DFT results

Q: What does the study of a defect (r2SCAN+rVV10, against HSE06's band edges) give for interstitial aluminum (Al_i) in Ag2In2Se3S in C2?
A: The formation energy of the defect with the Fermi level at mid-gap, under growth conditions that favour it is 3.27 eV and the interstitial formation energy at mid-gap (elemental reference) is 0.67 eV.

Q: What does the study of a defect (r2SCAN, against HSE06's band edges, with one trapped carrier's self-interaction removed) give for substitutional palladium on the aluminum site (PdAl) in Al2CS in I-42d?
A: The formation energy of the defect with the Fermi level at mid-gap, under growth conditions that favour it is 3.91 eV.

Task: estimate the the study of a defect (r2SCAN, against HSE06's band edges) result for interstitial Mg in LaTa7O19 in P-6c2.
Answer: formation energy of the defect with the Fermi level at mid-gap, under growth conditions that favour it -1.97 eV and interstitial formation energy at mid-gap (elemental reference) -4.00 eV

Q: What does the study of a defect (r2SCAN+rVV10, against HSE06's band edges) give for interstitial phosphorus (P_i) in Ga4SbAs3 in P-43m?
A: The formation energy of the defect with the Fermi level at mid-gap, under growth conditions that favour it is 3.24 eV and the interstitial formation energy at mid-gap (elemental reference) is 2.63 eV.

Task: estimate the the study of a defect (r2SCAN, against HSE06's band edges) result for substitutional antimony on the germanium site (SbGe) in Sn3GeO8 in Immm.
Answer: formation energy of the defect with the Fermi level at mid-gap, under growth conditions that favour it -1.60 eV and formation energy of the defect on its preferred site (Fermi level at midgap, most favourable chemical potentials) -1.60 eV

Q: What does the study of a defect (r2SCAN+rVV10, against HSE06's band edges) give for Zr on As's site in GeAs4Se7 in P-3m1?
A: The formation energy of the defect with the Fermi level at mid-gap, under growth conditions that favour it is 0.49 eV.

Q: What does the study of a defect (r2SCAN+rVV10, against HSE06's band edges, with one trapped carrier's self-interaction removed) give for substitutional arsenic on the selenium site (AsSe) in Se2O5 in P21/c?
A: The formation energy of the defect with the Fermi level at mid-gap, under growth conditions that favour it is -0.16 eV.

Q: What does the study of a defect (r2SCAN, against HSE06's band edges) give for interstitial oxygen (O_i) in AgAsS in Pnma?
A: The formation energy of the defect with the Fermi level at mid-gap, under growth conditions that favour it is 1.24 eV and the interstitial formation energy at mid-gap (elemental reference) is -0.87 eV.